Task: estimate the HSE06@PBE result for wurtzite boron phosphide(11-20) surface (11.2 Å film).
Answer: computed VBM–CBM gap 1.60 eV
When bulk BP (zinc blende, F-43m) is measured, the band gap is 2.0 eV.